DFT results

Compound	Case	Theory	Remark	Oxygen-17 quadrupolar coupling C_Q [MHz]
amorphous InGaZnO4	O atom (bonded to 2 In and 1 Zn; 3.61 Å from the defect) at an O vacancy holding one H (charge -1; as H on metal; the missing O was bonded to 3 In and 1 Ga; nearest metals In at 2.1 Å, In at 2.3 Å, Ga at 2.4 Å, In at 2.6 Å and Ga at 3.7 Å)	LAK on r²SCAN geometries	such values missed their lab check; a learned potential made the glass; metals trap two of the electrons, and in HSE06 such forms are almost never as stable as charge +1	3.63